Simulation summary

formula  system  theory  remark  result
borosilicate glass (BSG) with 4 B atoms per 15 Si atoms (Si30B8O72 cell)  reaction B-O + HF → B-F + H-O of one molecule with one B-O bond, one scissile bond (1.37 Å, chosen for a low TS), attacked B center bound to 3 O, leaving-group O to 1 B and 1 Si at 125° to the scissile bond  PBE0-D3(BJ) on r2SCAN+rVV10 geometries  the glass is a bond-switching model  computed supercell bandgap at the Γ point prior to insertion of the molecule 8.24 eV; computed Γ-point electronic gap of the cell in the initial state (molecule in place, not yet reacted) 8.23 eV
a-Zr2Al2O7  reaction Al-O + HF → Al-F + H-O of one molecule with one Al-O bond, at one 1.84 Å bond chosen for a low-energy saddle point, where the Al under attack has 5 O neighbours and the leaving O has 2 Al and 1 Zr, its other bonds lying at 99° and 106° to this one  r2SCAN+rVV10  a learned potential made the glass; the molecule falls apart with no barrier; the attacked bond doesn't fully break  computed Eg (supercell, Γ, product state) 4.41 eV
a-SiO2  reaction Si-O + HBr → Si-Br + H-O of one molecule with one Si-O bond, attack on the Si of an SiO4 unit at one 1.64 Å bond chosen for a low saddle point, leaving O shared by 2 Si with a bridging angle of 128°  PBE0-D3(BJ) on r2SCAN+rVV10 geometries  a learned potential made the glass  computed supercell bandgap at the Γ point prior to insertion of the molecule 8.24 eV; computed Γ-point electronic gap of the cell in the initial state (molecule in place, not yet reacted) 7.01 eV; computed zone-centre energy gap of the cell at the reaction's saddle point 6.33 eV; computed Eg (supercell, Γ, product state) 7.20 eV
a-HfO2  reaction Hf-O + H2O → Hf-OH + H-O of one molecule with one Hf-O bond, one typical reaction site, bond length 2.2 Å, first shell of the attacked Hf: 6 O, of the leaving O: 4 Hf at 99°, 102° and 105° to the bond  PBE0-D3(BJ) on r2SCAN+rVV10 geometries  a learned potential made the glass  computed supercell bandgap at the Γ point prior to insertion of the molecule 6.44 eV; computed Γ-point electronic gap of the cell in the initial state (molecule in place, not yet reacted) 6.50 eV
amorphous SiBCN (hydrogen content 8 at.%, cell composition Si28B24N54C8H10)  reaction B-C + H2O → B-OH + H-C of one molecule with one B-C bond, one representative bond, d(B–C) = 1.61 Å, attacked B bound to 2 N + 1 C, leaving C to 1 B + 3 Si, angles to the bond at C = 102°, 110°, 132°  r2SCAN+rVV10  the glass is a bond-switching model; this glass's gap and easiest reactions may be those of defects; a higher saddle may lie on the way  computed zone-centre energy gap of the cell at the reaction's saddle point 2.74 eV
a-InGaZnO4  reaction Zn-O + H2O → Zn-OH + H-O of one molecule with one Zn-O bond, single site picked for low TS energy, d(Zn–O) = 1.97 Å, attacked Zn coordination 4 O, leaving O coordination 2 Zn + 2 In, angles to the bond at that O = 84°, 113°, 166°  PBE0-D3(BJ) on r2SCAN+rVV10 geometries  a learned potential made the glass; the attacked bond doesn't fully break  computed zone-centre energy gap of the cell at the reaction's saddle point 3.34 eV; computed Eg (supercell, Γ, product state) 3.32 eV
amorphous SiOCN (hydrogen content 11 at.%, cell composition Si40O40N18C10H14)  reaction Si-C + H2O → Si-OH + H-C of one molecule with one Si-C bond, scission of one 1.98 Å bond chosen for its low-lying transition state, with 3 O and 1 C around the attacked silicon and 2 H and 2 Si around the leaving carbon, whose other bonds lie 101°, 102° and 140° from it  PBE0-D3(BJ) on r2SCAN+rVV10 geometries  the glass is a bond-switching model  computed supercell bandgap at the Γ point prior to insertion of the molecule 6.46 eV; computed Γ-point electronic gap of the cell in the initial state (molecule in place, not yet reacted) 6.57 eV; computed zone-centre energy gap of the cell at the reaction's saddle point 5.90 eV; computed Eg (supercell, Γ, product state) 6.59 eV
a-Hf2Si2O5N2  reaction Si-O + HF → Si-F + H-O of one molecule with one Si-O bond, for one representative 1.63 Å Si–O bond, attacked Si coordinated by 1 O and 3 N, leaving O by 2 Si, Si–O–Si angle 132°  PBE0-D3(BJ) on r2SCAN+rVV10 geometries  a learned potential made the glass; the molecule splits at another bond first; the attacked bond doesn't fully break  computed Eg (supercell, Γ, product state) 4.66 eV
a-CaMgSi2O6  reaction Mg-O + H2O → Mg-OH + H-O of one molecule with one Mg-O bond, at one 2.1 Å bond picked for a low transition state, with the attacked Mg bonded to 4 O, and the leaving O to 1 Si, 1 Mg and 2 Ca at angles of 92°, 97° and 110° to the bond  PBE0-D3(BJ) on r2SCAN+rVV10 geometries  a learned potential made the glass  computed supercell bandgap at the Γ point prior to insertion of the molecule 6.69 eV; computed Γ-point electronic gap of the cell in the initial state (molecule in place, not yet reacted) 6.71 eV
a-SiC:H (42 at.% H, Si40C44H60)  reaction Si-Si + NH3 → Si-NH2 + H-Si of one molecule with one Si-Si bond, at one 2.39 Å bond picked for a low transition state, with the attacked Si bonded to 2 C and 2 Si, and the leaving Si to 1 H, 2 C and 1 Si at angles of 98°, 116° and 116° to the bond  PBE0-D3(BJ) on r2SCAN+rVV10 geometries  the glass is a bond-switching model  computed supercell bandgap at the Γ point prior to insertion of the molecule 4.35 eV; computed Γ-point electronic gap of the cell in the initial state (molecule in place, not yet reacted) 4.29 eV; computed zone-centre energy gap of the cell at the reaction's saddle point 3.18 eV; computed Eg (supercell, Γ, product state) 4.25 eV
porous organosilicate glass (SiCOH) with a CH3:Si ratio of 2:3 (Si27C18O45H54 model)  reaction Si-CH3 + H2O → Si-OH + CH4 of one molecule with one Si-CH3 bond, representative scissile bond of 1.84 Å, attacked Si center bearing 3 O and 1 C, departing C bearing 3 H and 1 Si, angled 110°, 111° and 111° from that bond  PBE0-D3(BJ) on r2SCAN+rVV10 geometries  the glass is a bond-switching model  computed supercell bandgap at the Γ point prior to insertion of the molecule 7.70 eV; computed Γ-point electronic gap of the cell in the initial state (molecule in place, not yet reacted) 7.60 eV; computed zone-centre energy gap of the cell at the reaction's saddle point 7.30 eV; computed Eg (supercell, Γ, product state) 7.73 eV
a-La2Si2O7  reaction Si-O + H2O → Si-OH + H-O of one molecule with one Si-O bond, scission of one typical 1.64 Å bond, first shell of attacked Si: 4 O, of departing O: 1 Si + 2 La, O-centered angles involving this bond 95° and 118°  PBE0-D3(BJ) on r2SCAN+rVV10 geometries  a learned potential made the glass  computed supercell bandgap at the Γ point prior to insertion of the molecule 6.96 eV; computed Γ-point electronic gap of the cell in the initial state (molecule in place, not yet reacted) 6.95 eV; computed Eg (supercell, Γ, product state) 6.98 eV
hydrogenated amorphous silicon carbonitride (SiCN:H) with 39% H (modelled as Si36N22C28H54)  reaction Si-CH3 + NH3 → Si-NH2 + CH4 of one molecule with one Si-CH3 bond, at one 1.85 Å bond picked for a low product, with the attacked Si bonded to 2 N and 2 C, and the leaving C to 3 H and 1 Si at angles of 108°, 110° and 114° to the bond  PBE0-D3(BJ) on r2SCAN+rVV10 geometries  the glass is a bond-switching model  computed supercell bandgap at the Γ point prior to insertion of the molecule 5.67 eV; computed Γ-point electronic gap of the cell in the initial state (molecule in place, not yet reacted) 5.70 eV; computed zone-centre energy gap of the cell at the reaction's saddle point 5.43 eV; computed Eg (supercell, Γ, product state) 5.60 eV
a-Ta2O5  reaction Ta-O + H2O → Ta-OH + H-O of one molecule with one Ta-O bond, single typical site: bond length 2.05 Å, Ta under attack with 6 O neighbors, departing O with 3 Ta neighbors and angles to the bond of 108° and 124°  PBE0-D3(BJ) on r2SCAN+rVV10 geometries  a learned potential made the glass; the attacked bond doesn't fully break; a higher saddle may lie on the way  computed zone-centre energy gap of the cell at the reaction's saddle point 5.48 eV
BPSG oxide with atomic ratios B/Si = 3/14 and P/Si = 2/14 (simulation cell Si28B6P4O75)  reaction Si-O + HF → Si-F + H-O of one molecule with one Si-O bond, attack on the Si of an SiO4 unit at one 1.63 Å bond chosen for a low saddle point, leaving O shared by 2 Si with a bridging angle of 126°  r2SCAN+rVV10  the glass is a bond-switching model  computed supercell bandgap at the Γ point prior to insertion of the molecule 5.71 eV; computed Γ-point electronic gap of the cell in the initial state (molecule in place, not yet reacted) 5.79 eV; computed Eg (supercell, Γ, product state) 5.67 eV
amorphous Zn2SiO4  reaction Si-O + HF → Si-F + H-O of one molecule with one Si-O bond, at one 1.63 Å bond picked as typical, with the attacked Si bonded to 4 O, and the leaving O to 1 Si and 2 Zn at angles of 122° and 129° to the bond  r2SCAN+rVV10  a learned potential made the glass; the molecule is no longer intact at the start  computed Γ-point electronic gap of the cell in the initial state (molecule in place, not yet reacted) 2.65 eV